With PET-OMat-S (machine-learned potential), we obtain for hexagonal Ti2Mn3Si [P63/mmc] (remark: without LO-TO splitting) a highest Γ-point phonon frequency of 457 cm^-1.
With DFT-HSE06, we obtain for the (110) surface of BeSnSb2 [I-42d] (10.7 Å film) a theoretical minimum direct band gap of 0.690 eV.
Calculations on the (100) surface of CaCo2Sn2 [I4/mmm] (4.2 Å film) with MS1 (remark: doubtful: it includes the strain energy of another functional's geometry) yield a surface energy of 0.74 J m-2.
Calculations on triclinic Ag7Al3 [P-1] with DFT-HSE06 yield an electronic density of states near the Fermi level (within about 0.4 eV) of 0.226 states/eV per atom.